Calculated properties

formula & method & remark & result \\
\hline
Au on Mo's site in free-standing monolayer 2H-MoSe2 & r2SCAN+rVV10 & a lower bound, as the guest's own compounds aren't counted; not checked against measurements & formation energy when neutral (Mo-rich, with Au from fcc Au) 5.62 eV; formation energy when neutral (Se-rich, with Au from fcc Au) 3.58 eV \\
S-site Ru in free-standing 2H-MoS$_2$ single layer & rev-vdW-DF2 & not checked against measurements & formation energy when neutral (from hcp Ru and α-S) 5.01 eV \\
substitutional C at the Se site in a freestanding 2H-WSe$_2$ monolayer under a tensile biaxial strain of 2% & rev-vdW-DF2 & not checked against measurements & formation energy when neutral (from graphite and solid Se) 2.98 eV \\
substitutional Cl at the S site in a freestanding 2H-WS$_2$ monolayer under a tensile biaxial strain of 4% & r2SCAN+rVV10 & depends on the cell's size; a lower bound, as the guest's own compounds aren't counted; not checked against measurements & formation energy when neutral (W-rich, with Cl from Cl2 gas) -0.06 eV; formation energy when neutral (S-rich, with Cl from Cl2 gas) 1.13 eV \\
P on Se's site in free-standing monolayer InSe & r2SCAN+rVV10 & not checked against measurements & formation energy when neutral (from black P and solid Se) 2.01 eV \\
O_S point defect in suspended monolayer GaS & rev-vdW-DF2 & a lower bound, as the guest's own compounds aren't counted; not checked against measurements & formation energy when neutral (Ga-rich, with O from O2 gas) -2.69 eV; formation energy when neutral (S-rich, with O from O2 gas) -1.41 eV \\
I_N in free-standing monolayer h-BN & rev-vdW-DF2 & not checked against measurements & formation energy when neutral (from solid I and N2 gas) 5.88 eV \\
isolated chlorine adatom on an unsupported 2H-MoTe$_2$ monolayer & r2SCAN+rVV10 & not checked against measurements & formation energy when neutral (from Cl2 gas) -0.09 eV \\
substitutional Ti on the Pt site in freestanding 1T-PtSe$_2$ monolayer & HSE06 & a hybrid suits the metal reservoir poorly; a lower bound, as the guest's own compounds aren't counted; not checked against measurements & formation energy when neutral (Pt-rich, with Ti from hcp Ti) -1.84 eV; formation energy when neutral (Se-rich, with Ti from hcp Ti) -3.39 eV \\